formula; symmetry; theory; nearest neighbours (Cr–Ni) [Å]; nearest neighbours (Ni–Ni) [Å]; nearest neighbours (Ni–Cu) [Å]
CrNi5Cu2; I4/mmm; r2SCAN; 2.47; 2.47; 2.49